{"formula": "TaN(100) (cubic, clean, distorted)", "case": "surface Ta atom (bonded to 5 N, and to N of the adsorbate; 0.5 Å below the adsorbate-free surface's top heavy atom) beside intact adsorbed pyridine, surface coverage 0.65 nm⁻²", "xc": "PBEsol ΔSCF on r²SCAN+rVV10 geometries", "remark": "its lab check passed, but had no case like this; the thin slab distorts; the surface is metastable, as it has a lower form; the slab is probably too thin, so it may be 0.4 eV off; its calibration, in a metal, may not carry over", "Ta 4f7/2 XPS peak position on a Fermi-referenced binding-energy scale calibrated with one measured line [eV]": 23.82}
{"formula": "gas-phase dissociative ionization e⁻ + AlMeI2 → AlMeI⁺ + I + 2 e⁻", "xc": "r²SCAN-D4//ωB97X-D3(BJ)", "remark": "not checked against measurements", "thermochemical reaction threshold ΔE(0 K) [eV]": 10.27}
{"formula": "Hf-doped InGaZnO₄ (R3m, 25% of Zn sites substituted, 3.1×10²¹ cm⁻³)", "case": "crystalline, separate Ga and Zn layers, periodic dopants (q = 0), undoped r2SCAN cell, w/o SOC", "xc": "r2SCAN", "remark": "not checked against measurements", "EC(doped) − EC(undoped) with the host cores aligned [eV]": -0.164, "spectral weight PKm(k) of the conduction band edge state [%]": 98, "Hf character of the CBM [%]": 2.1}
{"formula": "non-crystalline In–Ga–Zn oxide with [In]:[Ga]:[Zn] = 1:3:2", "case": "Zn atom (neighbours O at 1.89, 1.90 and 1.94 Å; nearest metal Zn at 2.94 Å; 1.88 Å from the defect) at an O vacancy (charge +1; the missing O was bonded to 1 In, 1 Ga and 2 Zn; nearest metals Ga at 1.6 Å, Zn at 1.9 Å, Zn at 2.3 Å, In at 2.7 Å and Ga at 3.5 Å)", "xc": "r2SCAN", "remark": "a learned potential made the glass; this form is never the stable one in HSE06", "s-like net spin within the atom's PAW radius [electrons]": 0.005, "p-projected spin density integrated over the atomic PAW sphere [electrons]": 0.019, "spin-up minus spin-down d occupation in the atom's PAW sphere [electrons]": 0.020}
{"formula": "interstitial H in a non-crystalline In-Ga-Zn mixed oxide (In:Ga:Zn = 5:1:6 by moles of metal)", "case": "independent structural model 4 with 162 atoms", "xc": "HSE06", "remark": "a learned potential made the glass; the activation energy is too high, to judge by measurements", "long-range migration enthalpy Em from the ground-state site, q = +1 [eV]": 1.05}
{"formula": "reaction MoF₄(OH)(g) + e⁻ → MoF₄⁺(g) + OH⁻(g) + e⁻", "xc": "ωB97M-V//ωB97X-D3(BJ)", "remark": "not checked against measurements", "thermochemical reaction threshold ΔE(0 K) [eV]": 11.13}
{"formula": "methylated a-SiO₂ slab modeling SiOCH, bearing 2.8 Si-CH₃ groups and 1.4 OH groups per nm²", "case": "pentakis(dimethylamido)tantalum adsorbed on a full inhibitor layer of (dimethylamino)trimethylsilane (bound by SiMe3(NMe2) + H* → SiC3H9* + C2H7N; 0.7 per nm²), lateral cell area: 1.45 nm²", "xc": "ωB97M-V//r²SCAN+rVV10", "remark": "not checked against measurements; one patch of a glass that a learned potential made; the slab may have a lower form", "molecular adsorption energy (negative if bound) [eV]": -0.93}
{"formula": "fluorinated α-Al₂O₃ (0001) surface with an F coverage of 15.3 nm⁻²", "case": "reaction Al(Me2amd)* + F* + H(Me2amd)(g) → Al(Me2amd)2* + HF(g) (Me2amd = N,N'-dimethylacetamidinate) at a top Al atom (originally bonded to 3 O and 3 F), lateral cell area of 1.37 nm²", "xc": "r²SCAN+rVV10", "remark": "not checked against measurements", "ΔE_uptake of the ligand [eV]": 0.57}